First-principles data

| Compound | System | Functional | Remark | Result |
|---|---|---|---|---|
| gaseous Me2SO2 | name: dimethyl sulfone | ωB97M-V//ωB97X-D3(BJ) | - | O 2p component of the MO emptied upon vertical ionization 59 %; C 2p component of the MO emptied upon vertical ionization 30 %; contribution from outside the free atoms' occupied shells to the orbital emptied by vertical ionisation 6 %; RMS radius of the orbital vacated by vertical ionization 1.7 Å |
| gaseous VO(OiPr)3 | name: triisopropoxooxovanadium | ωB97M-V//ωB97X-D3(BJ) | - | O 2p component of the MO emptied upon vertical ionization 78 %; C 2p component of the MO emptied upon vertical ionization 17 %; RMS radius of the orbital vacated by vertical ionization 2.4 Å |
| gaseous SiCl(OMe)3 | name: chlorotrimethoxysilane | ωB97M-V//ωB97X-D3(BJ) | - | O 2p component of the MO emptied upon vertical ionization 64 %; Cl 3p component of the MO emptied upon vertical ionization 15 %; H 1s component of the MO emptied upon vertical ionization 13 %; C 2p component of the MO emptied upon vertical ionization 7 %; RMS radius of the orbital vacated by vertical ionization 2.1 Å |
| gaseous SiMe3(OMe) | name: methoxytrimethylsilane | ωB97M-V//ωB97X-D3(BJ) | - | O 2p component of the MO emptied upon vertical ionization 46 %; C 2p component of the MO emptied upon vertical ionization 36 %; H 1s component of the MO emptied upon vertical ionization 10 %; RMS radius of the orbital vacated by vertical ionization 1.9 Å |
| gaseous IrO4 | name: iridium tetroxide | ωB97M-V//ωB97X-D3(BJ) | - | O 2p component of the MO emptied upon vertical ionization 66 %; Ir 5d component of the MO emptied upon vertical ionization 33 %; RMS radius of the orbital vacated by vertical ionization 1.6 Å |
| gaseous IrO3 | name: iridium trioxide | ωB97M-V//ωB97X-D3(BJ) | - | O 2p component of the MO emptied upon vertical ionization 60 %; Ir 5d component of the MO emptied upon vertical ionization 39 %; RMS radius of the orbital vacated by vertical ionization 1.4 Å |
| gaseous Si(OH)(OEt)3 | name: triethoxy(hydroxy)silane | ωB97M-V//ωB97X-D3(BJ) | - | O 2p component of the MO emptied upon vertical ionization 73 %; C 2p component of the MO emptied upon vertical ionization 17 %; H 1s component of the MO emptied upon vertical ionization 7 %; RMS radius of the orbital vacated by vertical ionization 2.1 Å |
| gaseous Cu(OMe)2 | name: dimethoxocopper | ωB97M-V//ωB97X-D3(BJ) | spin-contaminated | O 2p component of the MO emptied upon vertical ionization 72 %; Cu 3d component of the MO emptied upon vertical ionization 14 %; H 1s component of the MO emptied upon vertical ionization 10 %; RMS radius of the orbital vacated by vertical ionization 1.4 Å |
| gaseous Zr(OH)4 | name: tetrahydroxozirconium | ωB97M-V//ωB97X-D3(BJ) | - | O 2p component of the MO emptied upon vertical ionization 99 %; RMS radius of the orbital vacated by vertical ionization 2.0 Å |
| gaseous Hf(OEt)4 | name: tetraethoxohafnium | ωB97M-V//ωB97X-D3(BJ) | - | O 2p component of the MO emptied upon vertical ionization 76 %; H 1s component of the MO emptied upon vertical ionization 15 %; C 2p component of the MO emptied upon vertical ionization 8 %; RMS radius of the orbital vacated by vertical ionization 2.5 Å |
| gaseous N2O | name: nitrous oxide | ωB97M-V//ωB97X-D3(BJ) | - | O 2p component of the MO emptied upon vertical ionization 62 %; N 2p component of the MO emptied upon vertical ionization 37 %; RMS radius of the orbital vacated by vertical ionization 1.3 Å |
| gaseous SnH2(OMe)2 | name: dihydridodimethoxotin | ωB97M-V//ωB97X-D3(BJ) | - | O 2p component of the MO emptied upon vertical ionization 78 %; H 1s component of the MO emptied upon vertical ionization 15 %; C 2p component of the MO emptied upon vertical ionization 5 %; RMS radius of the orbital vacated by vertical ionization 1.7 Å |
| gaseous WO2F2 | name: difluorodioxotungsten | ωB97M-V//ωB97X-D3(BJ) | - | O 2p component of the MO emptied upon vertical ionization 98 %; RMS radius of the orbital vacated by vertical ionization 1.6 Å |
| gaseous SO2(OH) | name: hydroxodioxosulfur | ωB97M-V//ωB97X-D3(BJ) | - | O 2p component of the MO emptied upon vertical ionization 57 %; S 3p component of the MO emptied upon vertical ionization 19 %; S 3s component of the MO emptied upon vertical ionization 16 %; contribution from outside the free atoms' occupied shells to the orbital emptied by vertical ionisation 8 %; RMS radius of the orbital vacated by vertical ionization 1.5 Å |
| gaseous AsOF | name: fluorooxoarsenic | ωB97M-V//ωB97X-D3(BJ) | - | O 2p component of the MO emptied upon vertical ionization 75 %; F 2p component of the MO emptied upon vertical ionization 9 %; As 4s component of the MO emptied upon vertical ionization 8 %; As 4p component of the MO emptied upon vertical ionization 6 %; RMS radius of the orbital vacated by vertical ionization 1.3 Å |
| gaseous ZrCl3(OMe) | name: trichloro(methoxo)zirconium | ωB97M-V//ωB97X-D3(BJ) | - | O 2p component of the MO emptied upon vertical ionization 46 %; Cl 3p component of the MO emptied upon vertical ionization 37 %; H 1s component of the MO emptied upon vertical ionization 9 %; C 2p component of the MO emptied upon vertical ionization 6 %; RMS radius of the orbital vacated by vertical ionization 2.2 Å |
| gaseous MoO3 | name: molybdenum trioxide | ωB97M-V//ωB97X-D3(BJ) | - | O 2p component of the MO emptied upon vertical ionization 98 %; RMS radius of the orbital vacated by vertical ionization 1.6 Å |